Simulation summary

chromium(II) phosphate [P21/c], temperature: 300; Boltzmann equation in PET-OMat, on a structure that the potential relaxed and DFT didn't (remark: without scattering by spins); bb component of the lattice thermal conductivity tensor at 300 K (BTE with MLIP force constants) 4.17 W m⁻¹ K⁻¹; lattice thermal conductivity along [001] at 300 K obtained by solving the BTE with MLIP force constants 5.52 W m⁻¹ K⁻¹
IrVO5 [C2/c], temperature: 300; Boltzmann equation in PET-OMat, on a structure that the potential relaxed and DFT didn't (remark: without scattering by electrons or spins); bb component of the lattice thermal conductivity tensor at 300 K (BTE with MLIP force constants) 4.21 W m⁻¹ K⁻¹; lattice thermal conductivity along [001] at 300 K obtained by solving the BTE with MLIP force constants 9.51 W m⁻¹ K⁻¹
chromium vanadate-III, temperature: 300, grain: 50; Boltzmann equation in PET-OMat, on a structure that the potential relaxed and DFT didn't (remark: without scattering by spins); bb component of the lattice thermal conductivity tensor at 300 K (BTE with MLIP force constants) 20.43 W m⁻¹ K⁻¹; lattice thermal conductivity along [001] at 300 K obtained by solving the BTE with MLIP force constants 22.67 W m⁻¹ K⁻¹; κl,avg (grain size 50 nm, 300 K, MLIP-BTE) 10.31 W m⁻¹ K⁻¹
Ca2BN [C2/m], temperature: 300; Boltzmann equation in PET-MAD, on a structure that the potential relaxed and DFT didn't (remark: without scattering by electrons; metallic, and in good metals electrons carry most of the heat; the lattice part leaves out scattering by electrons, so may be too high); bb component of the lattice thermal conductivity tensor at 300 K (BTE with MLIP force constants) 8.70 W m⁻¹ K⁻¹; lattice thermal conductivity along [001] at 300 K obtained by solving the BTE with MLIP force constants 4.83 W m⁻¹ K⁻¹
copper germanium selenide [Cc], temperature: 300; Boltzmann equation in PET-MAD, on a structure that the potential relaxed and DFT didn't (remark: without scattering by electrons); bb component of the lattice thermal conductivity tensor at 300 K (BTE with MLIP force constants) 3.58 W m⁻¹ K⁻¹; lattice thermal conductivity along [001] at 300 K obtained by solving the BTE with MLIP force constants 4.18 W m⁻¹ K⁻¹ [observed: Cu2GeSe3 (low-temperature modification): thermal conductivity = 2.4 W/(m K) (sample with excess Se)]
Bi2CuFeO6 [R3], temperature: 300; Boltzmann equation in PET-OMat, on a structure that the potential relaxed and DFT didn't (remark: without scattering by spins); bb component of the lattice thermal conductivity tensor at 300 K (BTE with MLIP force constants) 3.43 W m⁻¹ K⁻¹; lattice thermal conductivity along [001] at 300 K obtained by solving the BTE with MLIP force constants 3.43 W m⁻¹ K⁻¹
ZnCo3Fe8O16 [P-4m2], temperature: 300; Boltzmann equation in PET-OMat, on a structure that the potential relaxed and DFT didn't (remark: without scattering by spins); bb component of the lattice thermal conductivity tensor at 300 K (BTE with MLIP force constants) 18.58 W m⁻¹ K⁻¹; lattice thermal conductivity along [001] at 300 K obtained by solving the BTE with MLIP force constants 20.93 W m⁻¹ K⁻¹
Gd2H4S [R-3m], temperature: 300; Boltzmann equation in PET-OMat, on a structure that the potential relaxed and DFT didn't (remark: without scattering by spins); bb component of the lattice thermal conductivity tensor at 300 K (BTE with MLIP force constants) 15.84 W m⁻¹ K⁻¹; lattice thermal conductivity along [001] at 300 K obtained by solving the BTE with MLIP force constants 12.41 W m⁻¹ K⁻¹
Y2GaP [Cmcm], temperature: 300; Boltzmann equation in PET-MAD, on a structure that the potential relaxed and DFT didn't (remark: without scattering by electrons; metallic, and in good metals electrons carry most of the heat; the lattice part leaves out scattering by electrons, so may be too high); bb component of the lattice thermal conductivity tensor at 300 K (BTE with MLIP force constants) 3.67 W m⁻¹ K⁻¹; lattice thermal conductivity along [001] at 300 K obtained by solving the BTE with MLIP force constants 10.81 W m⁻¹ K⁻¹
LiCr(CO3)2 [R-3], temperature: 300, grain: 20; Boltzmann equation in PET-OMat, on a structure that the potential relaxed and DFT didn't (remark: without scattering by spins); bb component of the lattice thermal conductivity tensor at 300 K (BTE with MLIP force constants) 8.26 W m⁻¹ K⁻¹; lattice thermal conductivity along [001] at 300 K obtained by solving the BTE with MLIP force constants 2.38 W m⁻¹ K⁻¹; κl,avg (grain size 20 nm, 300 K, MLIP-BTE) 3.43 W m⁻¹ K⁻¹
Co4ZnGa11 [P2/m], temperature: 300; Boltzmann equation in PET-MAD, on a structure that the potential relaxed and DFT didn't (remark: without scattering by electrons; metallic, and in good metals electrons carry most of the heat; the lattice part leaves out scattering by electrons, so may be too high); bb component of the lattice thermal conductivity tensor at 300 K (BTE with MLIP force constants) 2.78 W m⁻¹ K⁻¹; lattice thermal conductivity along [001] at 300 K obtained by solving the BTE with MLIP force constants 3.59 W m⁻¹ K⁻¹
CuNiMnO4 [Imma], temperature: 300; Boltzmann equation in PET-OMat, on a structure that the potential relaxed and DFT didn't (remark: without scattering by spins); bb component of the lattice thermal conductivity tensor at 300 K (BTE with MLIP force constants) 7.56 W m⁻¹ K⁻¹; lattice thermal conductivity along [001] at 300 K obtained by solving the BTE with MLIP force constants 6.55 W m⁻¹ K⁻¹
Y5Pt2O12 [C2/m], temperature: 300; Boltzmann equation in PET-OMat, on a structure that the potential relaxed and DFT didn't (remark: without scattering by electrons or spins; metallic, and in good metals electrons carry most of the heat; the lattice part leaves out scattering by electrons, so may be too high); bb component of the lattice thermal conductivity tensor at 300 K (BTE with MLIP force constants) 9.71 W m⁻¹ K⁻¹; lattice thermal conductivity along [001] at 300 K obtained by solving the BTE with MLIP force constants 5.17 W m⁻¹ K⁻¹
Na2Ni7O14 [P-1], temperature: 300; Boltzmann equation in PET-OMat, on a structure that the potential relaxed and DFT didn't (remark: without scattering by spins); bb component of the lattice thermal conductivity tensor at 300 K (BTE with MLIP force constants) 2.02 W m⁻¹ K⁻¹; lattice thermal conductivity along [001] at 300 K obtained by solving the BTE with MLIP force constants 3.19 W m⁻¹ K⁻¹
Sn5Te6 [C2/m], temperature: 300; Boltzmann equation in PET-MAD, on a structure that the potential relaxed and DFT didn't (remark: without scattering by electrons; metallic, and in good metals electrons carry most of the heat; the lattice part leaves out scattering by electrons, so may be too high); bb component of the lattice thermal conductivity tensor at 300 K (BTE with MLIP force constants) 1.09 W m⁻¹ K⁻¹; lattice thermal conductivity along [001] at 300 K obtained by solving the BTE with MLIP force constants 1.43 W m⁻¹ K⁻¹
MgNi4O8 [R-3m], temperature: 300; Boltzmann equation in PET-OMat, on a structure that the potential relaxed and DFT didn't (remark: without scattering by spins); bb component of the lattice thermal conductivity tensor at 300 K (BTE with MLIP force constants) 24.07 W m⁻¹ K⁻¹; lattice thermal conductivity along [001] at 300 K obtained by solving the BTE with MLIP force constants 6.75 W m⁻¹ K⁻¹
ordered HgSn0.5Si0.5As2 [I-4], temperature: 300; Boltzmann equation in PET-MAD, on a structure that the potential relaxed and DFT didn't (remark: without scattering by electrons); bb component of the lattice thermal conductivity tensor at 300 K (BTE with MLIP force constants) 2.08 W m⁻¹ K⁻¹; lattice thermal conductivity along [001] at 300 K obtained by solving the BTE with MLIP force constants 2.07 W m⁻¹ K⁻¹
chalcopyrite cadmium tin arsenide [I-42d], temperature: 300; Boltzmann equation in PET-MAD, on a structure that the potential relaxed and DFT didn't (remark: without scattering by electrons); bb component of the lattice thermal conductivity tensor at 300 K (BTE with MLIP force constants) 10.04 W m⁻¹ K⁻¹; lattice thermal conductivity along [001] at 300 K obtained by solving the BTE with MLIP force constants 10.07 W m⁻¹ K⁻¹ [observed: thermal conductivity = 4 W/(m K) (298 K)]
ScVO3 [Ibca], temperature: 300; Boltzmann equation in PET-OMat, on a structure that the potential relaxed and DFT didn't (remark: without scattering by spins); bb component of the lattice thermal conductivity tensor at 300 K (BTE with MLIP force constants) 10.91 W m⁻¹ K⁻¹; lattice thermal conductivity along [001] at 300 K obtained by solving the BTE with MLIP force constants 10.57 W m⁻¹ K⁻¹
Gd4O4Se3 [Amm2], temperature: 300; Boltzmann equation in PET-OMat, on a structure that the potential relaxed and DFT didn't (remark: without scattering by spins); bb component of the lattice thermal conductivity tensor at 300 K (BTE with MLIP force constants) 5.88 W m⁻¹ K⁻¹; lattice thermal conductivity along [001] at 300 K obtained by solving the BTE with MLIP force constants 2.18 W m⁻¹ K⁻¹
Ba2GeSe [Cmcm], temperature: 300; Boltzmann equation in PET-MAD, on a structure that the potential relaxed and DFT didn't (remark: without scattering by electrons; metallic, and in good metals electrons carry most of the heat; the lattice part leaves out scattering by electrons, so may be too high); bb component of the lattice thermal conductivity tensor at 300 K (BTE with MLIP force constants) 1.63 W m⁻¹ K⁻¹; lattice thermal conductivity along [001] at 300 K obtained by solving the BTE with MLIP force constants 3.29 W m⁻¹ K⁻¹
MgMn3Cr8O16 [P-4m2], temperature: 300; Boltzmann equation in PET-OMat, on a structure that the potential relaxed and DFT didn't (remark: without scattering by spins); bb component of the lattice thermal conductivity tensor at 300 K (BTE with MLIP force constants) 31.51 W m⁻¹ K⁻¹; lattice thermal conductivity along [001] at 300 K obtained by solving the BTE with MLIP force constants 30.24 W m⁻¹ K⁻¹
Gd6NiTe2 [P-62m], temperature: 300; Boltzmann equation in PET-OMat, on a structure that the potential relaxed and DFT didn't (remark: without scattering by electrons or spins; metallic, and in good metals electrons carry most of the heat; the lattice part leaves out scattering by electrons, so may be too high); bb component of the lattice thermal conductivity tensor at 300 K (BTE with MLIP force constants) 1.57 W m⁻¹ K⁻¹; lattice thermal conductivity along [001] at 300 K obtained by solving the BTE with MLIP force constants 2.30 W m⁻¹ K⁻¹
Ba5Pa3O12 [P-62m], temperature: 300, grain: 20; Boltzmann equation in PET-OMat, on a structure that the potential relaxed and DFT didn't (remark: without scattering by electrons or spins; metallic, and in good metals electrons carry most of the heat; the lattice part leaves out scattering by electrons, so may be too high); bb component of the lattice thermal conductivity tensor at 300 K (BTE with MLIP force constants) 1.63 W m⁻¹ K⁻¹; lattice thermal conductivity along [001] at 300 K obtained by solving the BTE with MLIP force constants 4.57 W m⁻¹ K⁻¹; κl,avg (grain size 20 nm, 300 K, MLIP-BTE) 1.52 W m⁻¹ K⁻¹